1. hexagonal As2GaTi6 (P-62m, hexagonal): PET-OMat-S (machine-learned potential) lowest optical phonon at the zone centre (negative if imaginary) 99.51 cm⁻¹
2. rhombohedral As7BGa5In (R3m, rhombohedral), uniaxially strained by -1.5% along [0001]: PET-OMAD-S+D3(BJ) (machine-learned potential) lowest optical phonon at the zone centre (negative if imaginary) 29.85 cm⁻¹
3. hexagonal Ag2AsBa2Sn (P-6m2, hexagonal): MACE-MPA-0 (machine-learned potential) lowest optical phonon at the zone centre (negative if imaginary) 50.61 cm⁻¹
4. Ag2CdSnS3Se (Cm): HSE06 hybrid DFT lowest optical phonon at the zone centre (negative if imaginary) 39.31 cm⁻¹
5. tetragonal AsGa2InP2 (I-4m2, tetragonal), at 1 GPa: GFN1-xTB (tight binding) lowest optical phonon at the zone centre (negative if imaginary) 60.19 cm⁻¹
6. orthorhombic AlBaGeZn2 (Imm2, orthorhombic): DFT (PBEsol) lowest optical phonon at the zone centre (negative if imaginary) 80.88 cm⁻¹, electron-phonon coupling constant λ 0.354, electrons' mean free path at 300 K 9.495 nm
7. orthorhombic N2TaV (Pmma, orthorhombic): DFT (PBEsol) lowest optical phonon at the zone centre (negative if imaginary) 123.9 cm⁻¹, electron-phonon coupling constant λ 0.375, electrons' mean free path at 300 K 7.288 nm
8. orthorhombic AsAuCs2 (Cmcm, orthorhombic), -0.75% biaxial strain parallel to (001): DFT (PBEsol) lowest optical phonon at the zone centre (negative if imaginary) 32.22 cm⁻¹